Computed values

Calculations on the etch step (*Si)GeHCl2 + HCl(g) → *SiH + GeHCl3(g) (HCl breaking the last Ge-Si back bond) on hydrogen-terminated silicon (111) with one Si-H bond per top-layer atom (1.15 nm² cell) with r²SCAN+rVV10 (remark: its k-points omit Γ, so the gap may be too wide) yield a lowest unoccupied orbital energy ε_LUMO of the slab relative to E_vac (post-step, any volatile product removed) of -3.62 eV.

Calculations on the etch step (*O)3SiBr + HCl(g) → (*O)3SiCl + HBr(g) (HCl replacing Br) on α-cristobalite SiO2(101) with 4.9 single silanols per nm² (1.63 nm² cell) with HSE06-D3(BJ)//r²SCAN+rVV10 yield a lowest unoccupied orbital energy ε_LUMO of the slab relative to E_vac (post-step, any volatile product removed) of -1.42 eV.